Calculated properties

Q: What does r2SCAN+U give for CuPd<sub>3</sub>O<sub>4</sub> (copper palladium oxide) in Pnnm?
A: The min(E<sub>non</sub>-FM) − E<sub>FM</sub> is -9 meV per magnetic atom.

Q: What does r2SCAN+U give for ordered K<sub>1.5</sub>Na<sub>1.5</sub>Ni<sub>2</sub>O<sub>4</sub> in P1 (remark: the magnetic order is undecided)?
A: The min(E<sub>non</sub>-FM) − E<sub>FM</sub> is 0.0 meV per magnetic atom.